Crystal	Space group	System	Theory	Remark	Computed band gap [eV]
tetragonal Ru2ZnP	P4/mmm	-	HSE	-	0.00
rhombohedral ordered Sn0.5Ge2.5C	R3m	+1.5% biaxial strain parallel to (0001), zero out-of-plane strain	GGA-PBEsol	-	0.00
tetragonal Cd4Cu	I4/mmm	lattice parameters set to Au4Cu values	HSE12	-	0.00
trigonal ordered WSe1.25Te0.75	P3m1	+2% uniaxial deformation along [1-100]	rVV10	-	0.35
tetragonal Pt5Au	P4/mmm	at 10 GPa	HSE	-	0.00
Ag2MnInO4	C2/m	-	HSE	doubtful	1.74
hexagonal AlB2N3	P6_3mc	at 4 GPa	TASK	-	5.18
rhombohedral ordered Mg0.4Zn0.6S0.2Te0.8	R3m	-	HSEsol	-	1.49